Simulation summary

| Formula | Theory | Remark | ΔHTS (298 K, singlet, step 1 of 2, vs. separated reactants) [kJ/mol] |
|---|---|---|---|
| the gas-phase ligand exchange HfF4 + SnCl4 → HfClF3 + SnCl3F | PBE0-D3(BJ)//ωB97X-D3(BJ) | not checked against measurements | -5.3 |